Simulation summary

| compound | space group | system | functional | result |
|---|---|---|---|---|
| FeScAlCrTe6 | P2_1/m | - | r²SCAN+rVV10 | highest magnetic moment on any atom 3.38 Bohr magnetons; μ0M 0.00 T; energy advantage of parallel spin alignment over the best alternative arrangement -172 meV per magnetic atom |
| Li5Mn2P3O6 | P2 | (010) surface | r²SCAN | surface energy per unit area 0.29 J/m² |
| LiMg2Cr8GaC4 | Ama2 | - | r²SCAN | volume per atom 12.2 Å³/atom |
| In2SnO5 | Cc | - | r²SCAN+rVV10 | volume per atom 12.6 Å³/atom |